| crystal | symmetry | case | functional | remark | result |
|---|---|---|---|---|---|
| (001) tetragonal LaOCl surface | P4/nmm | Cl-terminated, with La beneath, from the bulk band edges | DFT-r2SCAN | - | ionization potential 7.47 eV |
| (10-1) Sc3BiS6 surface | P21/m | S-terminated, with Sc beneath, from the bulk band edges | DFT-r2SCAN | - | electron affinity 4.15 eV |
| wurtzite GaN | P63mc | C_Ga–C_N | DFT-HSE06 | the host may rearrange around C_Ga–C_N(+4); C_Ga–C_N(+4) may not be converged; the host may rearrange around C_Ga–C_N(+3) | transition level above valence band (+4/+3) 0.56 eV; transition level below conduction band (+4/+3) 2.64 eV |
| triclinic Mg2B2O5 | - | O_i, in the growth that favours it most | r2SCAN with HSE06 band edges | - | formation energy with Fermi level at valence band top (charge +1) 2.26 eV; formation energy with Fermi level at valence band top (charge 0) 3.11 eV; formation energy with Fermi level at valence band top (charge -1) 4.86 eV; formation energy with Fermi level at valence band top (charge -2) 7.96 eV |